{"formula": "trigonal Sn₂GeAl₅", "sg": "P3m1", "xc": "DFT (r2SCAN)", "formation energy [eV atom⁻¹]": 0.2}
{"formula": "monoclinic PtSnS₄", "sg": "P2/m", "xc": "PET-OMat-S (machine-learned potential)", "remark": "doubtful: it includes the strain energy of another functional's geometry", "formation energy [eV atom⁻¹]": -0.4}
{"formula": "tetragonal ordered BaTi₀.₅Zr₀.₅O₃", "sg": "P4/mmm", "xc": "DFT (PBEsol)", "formation energy [eV atom⁻¹]": -3.3}
{"formula": "Sc3AlN4", "sg": "R-3m", "xc": "r2SCAN+D3(BJ)-ATM", "remark": "doubtful: it includes the strain energy of another functional's geometry", "formation energy [eV atom⁻¹]": -2.0}
{"formula": "La2Se2HI", "sg": "Pmm2", "xc": "MACE-MPA-0+D3(BJ) (machine-learned potential)", "formation energy [eV atom⁻¹]": -1.7}
{"formula": "monoclinic ordered InP₀.₅As₀.₅", "sg": "Pm", "case": "ordering with Pm symmetry, 44% of pairs unlike", "xc": "PET-OMAD-S (machine-learned potential)", "formation energy [eV atom⁻¹]": -0.2}
{"formula": "hexagonal ReNbB₄", "sg": "P6̄m2", "xc": "DFT (LDA)", "formation energy [eV atom⁻¹]": -0.4}
{"formula": "hexagonal MoTiS₄", "sg": "P6̄m2", "xc": "DFT (LDA)", "remark": "doubtful: it includes the strain energy of another functional's geometry", "formation energy [eV atom⁻¹]": -1.2}